At the SG4 level, the (101) surface of Al<sub>3</sub>NiRu<sub>2</sub> [P4/mmm, No. 123] (thickness t = 8.4 Å) shows a computed E<sub>g</sub> of 0.00 eV.

As measured, SrTiO3 (perovskite) has a band gap of 3.2 eV (indirect, approximate). At the DFT (r2SCAN) level, SrTiO3 [P21/m] shows a computed E<sub>g</sub> of 4.48 eV.

According to HISS, the (001) surface of ZnWO4 [P21/c] (5.1 Å film) has a computed E<sub>g</sub> of 4.91 eV.

According to DFT (r2SCAN), the (010) surface of Au<sub>4</sub>HfSc [C2/m, No. 12] (thickness t = 5.3 Å) has a computed E<sub>g</sub> of 0.00 eV.

At the DFT-PBEsol level, PtAuAg2 [Pmm2] shows a computed E<sub>g</sub> of 0.00 eV.

Experimentally, bulk BiNi (B8_1, P63/mmc) has a band gap of 0 eV (a metal, no gap). According to HSE03+SOC, the (100) surface of BiNi [Cmcm, No. 63] (thickness t = 9.2 Å) has a computed E<sub>g</sub> of 0.00 eV.

At the HSEsol+SOC level, a (11-20) surface slab of ORa (thickness: approx. 12 Å) shows a computed E<sub>g</sub> of 1.89 eV.

Measurements on As2Pt2Sr (CaBe2Ge2 type, P4/nmm) find a band gap of 0 eV (a metal, no gap). According to hybrid DFT (HSE06), As<sub>2</sub>Pt<sub>2</sub>Sr [P2<sub>1</sub>/c, No. 14] has a computed E<sub>g</sub> of 0.00 eV.

At the BLYP level, the (100) surface of CuIrS<sub>2</sub> [C2/m, No. 12] (thickness t = 11.7 Å) shows a computed E<sub>g</sub> of 0.44 eV.

According to hybrid DFT (HSE06), GeY<sub>2</sub>Zn [C2/m, No. 12] has a computed E<sub>g</sub> of 0.00 eV.

According to DFT (LDA), the (010) surface of MoIr2 [Cmcm] (14.3 Å film) has a computed E<sub>g</sub> of 0.00 eV.

According to WC, H<sub>4</sub>PdRb<sub>2</sub> [P4<sub>2</sub>/mnm, No. 136] has a computed E<sub>g</sub> of 3.15 eV.